rev-vdW-DF2 gives a neutral vacant gallium site (VGa) (site 2 of 4) in Ga4N3P in R3m (32-atom host supercell) a density of states within about 0.4 eV of the Fermi level of 0.200 states/eV per atom.